DFT results

At the HSE06 hybrid DFT level, a P-for-N substitution (PN) in 2H-AlN (charge +3, spin 1/2, about C1 symmetry, nucleus: N with 4 Al at 1.83 to 1.91 Å, 3.19 Å from the atom with the most spin, mean of 2 alike) (remark: a lower, rearranged state exists) shows an a_iso(¹⁴N) of 8.35 MHz, a ¹⁴N dipolar HFCC A_dip (A∥ = A_iso + 2A_dip) of 4.00 MHz, a ¹⁴N NQCC of 0.41 MHz, a η_EFG of 0.51, a net spin within the atom's Voronoi cell of 0.075 electrons and a site-projected net spin of s character (PAW sphere) of 0.004 electrons.

According to PBEsol on HSE06 geometries, a complex of a N monovacancy and a Ge-for-Si substitution (VN–GeSi) in β-Si₃N₄ (charge -2, spin 1/2, on the N site with 3 Si at a mean 1.74 Å, about Cs symmetry, nucleus: N with 2 Si at 1.66 to 1.67 Å and 1 Ge at 2.15 Å, 2.15 Å from the atom with the most spin, mean of 2 alike) has an a_iso(¹⁴N) of 35.5 MHz, a ¹⁴N dipolar HFCC A_dip (A∥ = A_iso + 2A_dip) of 3.83 MHz, a ¹⁴N NQCC of -1.59 MHz and a net spin within the atom's Voronoi cell of 0.093 electrons.

According to DD-PBE0 on HSE06 geometries, a Co interstitial defect (Coᵢ) in wurtzite GaN (P6₃mc) (charge +1, spin 1, about C3v symmetry, nucleus: N with 4 Ga at 1.96 to 2.00 Å, 2.41 Å from the atom with the most spin, mean of 3 alike) has an a_iso(¹⁴N) of 9.35 MHz, a ¹⁴N dipolar HFCC A_dip (A∥ = A_iso + 2A_dip) of 1.20 MHz, a ¹⁴N NQCC of -0.44 MHz and a net spin within the atom's Voronoi cell of 0.035 electrons.

At the PBEsol on HSE06 geometries level, a complex of an O monovacancy and a B-for-Si substitution (VO–BSi) in Si₂N₂O (Cmc2₁) (charge 0, spin 1/2, about C1 symmetry, nucleus: N with 3 Si at 1.72 to 1.74 Å, 1.74 Å from the atom with the most spin) shows an a_iso(¹⁴N) of 26.2 MHz, a ¹⁴N dipolar HFCC A_dip (A∥ = A_iso + 2A_dip) of 4.28 MHz, a ¹⁴N NQCC of -1.90 MHz and a net spin within the atom's Voronoi cell of 0.088 electrons.